When In-doped wurtzite ZnO with In on 4.17% of cation sites and charge-compensating vacancies on 2.08% of cation sites (relaxed lattice parameters and positions (zero stress), one Zn<sub>45</sub>In<sub>2</sub>O<sub>48</sub> SQS, no configurational averaging) is calculated with DFT (PBEsol) (remark: not checked against measurements), the a is 3.248 angstrom and the c-axis lattice constant is 5.205 angstrom.